{"compound": "strontium iodide (SrI2)", "space_group": "R-3m", "system": "free-standing 2D crystal, number of layers: 3", "method": "HSE06+D3", "electron affinity [eV]": 2.38}
{"compound": "Ca2PbSnO6(010)", "space_group": "P2_1/c", "system": "slab thickness = 8.7 Å", "method": "GGA-PBEsol", "electron affinity [eV]": 5.26}
{"compound": "LuVO3", "space_group": "Pnma", "system": "(100) surface, 11.1 Å film", "method": "r²SCAN", "electron affinity [eV]": 3.30}
{"compound": "rubidium hydrosulfide (RbHS)", "space_group": "Cmcm", "system": "(100)-oriented surface, slab thickness = 4.9 Å", "method": "GGA-PBEsol", "electron affinity [eV]": 1.43}
{"compound": "InAl4As3Sb2", "space_group": "Imm2", "system": "(010) surface, 4.2 Å film", "method": "GGA-PBEsol", "electron affinity [eV]": 3.85}
{"compound": "gallium selenide (GaSe)", "system": "S_Se in a sheet, 1 of 18 replaced", "method": "GGA-PBEsol", "electron affinity [eV]": 3.80}
{"compound": "full-Heusler Ba2AuSb(110)", "system": "slab thickness = 5.7 Å", "method": "PBEsol+D3", "electron affinity [eV]": 2.61}
{"compound": "Be2Zn3SSe4(010)", "space_group": "Cm", "system": "slab thickness = 3.8 Å", "method": "r²SCAN", "electron affinity [eV]": 2.78}
{"compound": "chromium disulfide (CrS2)", "space_group": "R3m", "system": "free-standing 2D crystal, number of layers: 3", "method": "HISS", "remark": "doubtful", "electron affinity [eV]": 5.44}
{"compound": "CaTl2Br4", "space_group": "C2/m", "system": "(100) surface, 12.2 Å film", "method": "GAM", "electron affinity [eV]": 2.72}
{"compound": "LaAgOSe(100)", "space_group": "P4/nmm", "system": "slab thickness = 6.1 Å", "method": "vdW-DF2", "electron affinity [eV]": 3.66}
{"compound": "SnGeS2Se2", "space_group": "Cm", "system": "free-standing 2D crystal, number of layers: 4", "method": "TM", "remark": "doubtful", "electron affinity [eV]": 5.27}
{"compound": "CrPS3Te", "space_group": "C2/m", "system": "free-standing 2D crystal, 1-layer", "method": "r2SCAN+rVV10", "electron affinity [eV]": 5.08}
{"compound": "BaNiO3", "space_group": "P63mc", "system": "(11-20) surface, 8.4 Å film", "method": "GGA-PBEsol", "electron affinity [eV]": 4.31}
{"compound": "silicon monosulfide (SiS)", "space_group": "Cmc2_1", "system": "free-standing 2D crystal, number of layers: 4", "method": "rVV10", "remark": "doubtful: the cells may differ in a second way, such as a distortion that only some of them made, so their differences needn't come from the stated change", "electron affinity [eV]": 4.79}
{"compound": "CuHgSI(010)", "space_group": "Pna2_1", "system": "slab thickness = 4.2 Å", "method": "GGA-PBEsol", "electron affinity [eV]": 3.83}
{"compound": "Pb6Se5Te(10-10)", "space_group": "P-3m1", "system": "slab thickness = 3.8 Å", "method": "rSCAN", "electron affinity [eV]": 3.72}
{"compound": "Mg2Cd3S3Se2(100)", "space_group": "Imm2", "system": "slab thickness = 8.3 Å", "method": "vdW-DF-cx", "electron affinity [eV]": 4.12}
{"compound": "RbTlI2", "space_group": "R-3m", "system": "(10-10) surface, 5.8 Å film", "method": "optB88-vdW", "remark": "doubtful: a label or description may not fit the structure that was computed", "electron affinity [eV]": 2.71}
{"compound": "AgCdAlTe3(010)", "space_group": "Cm", "system": "slab thickness = 4.4 Å", "method": "GGA-PBEsol", "electron affinity [eV]": 3.31}
{"compound": "aluminum niobate (AlNbO4)", "space_group": "P2/c", "system": "(001)-oriented surface, slab thickness = 7.3 Å", "method": "HSE06", "electron affinity [eV]": 3.37}
{"compound": "Ge5SSe3Te(11-20)", "space_group": "R3m", "system": "slab thickness = 7.9 Å", "method": "GGA-PBEsol", "electron affinity [eV]": 4.14}
{"compound": "SrCa5O6(010)", "space_group": "C2/m", "system": "slab thickness = 10.3 Å", "method": "r2SCAN+D3(BJ)-ATM", "electron affinity [eV]": 1.15}
{"compound": "Sb2STe2", "space_group": "R-3m", "system": "free-standing 2D crystal, number of layers: 2", "method": "HSE06+D3", "electron affinity [eV]": 4.22}
{"compound": "magnesium sulfide (MgS)", "space_group": "P4_2/mnm", "system": "(100)-oriented surface, slab thickness = 10.2 Å", "method": "LDA", "electron affinity [eV]": 3.24}
{"compound": "layered perovskite NaLaTiO4(100)", "system": "slab thickness = 9.4 Å", "method": "r2SCAN+D3(BJ)", "electron affinity [eV]": 2.04}
{"compound": "LiAuS2", "space_group": "C2/m", "system": "(100) surface, 6.7 Å film", "method": "GGA-PBEsol", "electron affinity [eV]": 5.28}
{"compound": "PbTe2(001)", "space_group": "Pa-3", "system": "slab thickness = 3.8 Å", "method": "HLE16", "electron affinity [eV]": 4.87}
{"compound": "InAlTe3(100)", "space_group": "P2_1/c", "system": "slab thickness = 12.4 Å", "method": "HSE06", "electron affinity [eV]": 4.28}
{"compound": "CaY2Te3(11-20)", "space_group": "P-3m1", "system": "slab thickness = 4.4 Å", "method": "r²SCAN", "electron affinity [eV]": 2.86}
{"compound": "BaYb2NiO5(100)", "space_group": "Immm", "system": "slab thickness = 5.5 Å", "method": "r²SCAN", "remark": "doubtful: the cell isn't fully relaxed", "electron affinity [eV]": 3.86}
{"compound": "Pb5STe4(11-20)", "space_group": "R-3m", "system": "slab thickness = 4.5 Å", "method": "r²SCAN", "electron affinity [eV]": 3.37}